gaseous Mo(CO)5(N2)⁻ (doublet, in loosely held pieces, anion of: pentacarbonyl(dinitrogen)molybdenum) was studied in ωB97X-D3(BJ), where its zero point energy (ZPE) equals 1.267 eV.

Within ωB97X-D3(BJ), gaseous SeF⁺ (triplet, cation of: selenium monofluoride) is found to have a zero point energy (ZPE) of 0.053 eV and a harmonic vibrational frequency of 855 cm-1.

gaseous Nb(NtBu)H (name: (tert-butylimido)hydridoniobium) was studied in ωB97X-D3(BJ), where its zero point energy (ZPE) equals 3.593 eV.

gaseous Ru(allyl)Cl(CO)2⁺ (doublet, cation of: (allyl)dicarbonylchlororuthenium) was studied in ωB97X-D3(BJ), where its zero point energy (ZPE) equals 2.456 eV.

Within ωB97X-D3(BJ), gaseous Al(SH)⁺ (doublet, cation of: (sulfanyl)aluminium) is found to have a zero point energy (ZPE) of 0.237 eV.

Within ωB97X-D3(BJ), gaseous Mo(NtBu)2H (name: bis(tert-butylimido)hydridomolybdenum) is found to have a zero point energy (ZPE) of 7.116 eV.

Within ωB97X-D3(BJ), gaseous Al(NEt2) (name: (diethylamido)aluminium) is found to have a zero point energy (ZPE) of 3.794 eV.

Within ωB97X-D3(BJ), gaseous HfCl(OH)3 (name: chlorotrihydroxohafnium) is found to have a zero point energy (ZPE) of 1.030 eV, a lowest harmonic vibrational wavenumber of 103 cm-1 and a highest harmonic frequency ω_max of 4035 cm-1.

gaseous GeCl2(thf) (name: dichloro(tetrahydrofuran)germanium) was studied in ωB97X-D3(BJ), where its zero point energy (ZPE) equals 3.339 eV.

gaseous IrCp(C2Me2) (name: (2-butyne)(cyclopentadienyl)iridium) was studied in ωB97X-D3(BJ), where its zero point energy (ZPE) equals 4.684 eV.

gaseous CoCp(C2H4)2⁻ (doublet, anion of: (cyclopentadienyl)bis(ethylene)cobalt) was studied in ωB97X-D3(BJ), where its zero point energy (ZPE) equals 5.107 eV.

gaseous Si(NHMe)⁻ (triplet, anion of: (methylamido)silicon) was studied in ωB97X-D3(BJ) (remark: a ground state's spin is unsure; the ion is at best metastable), where its zero point energy (ZPE) equals 1.438 eV, its lowest harmonic vibrational wavenumber equals 146 cm-1 and its highest harmonic frequency ω_max equals 3572 cm-1.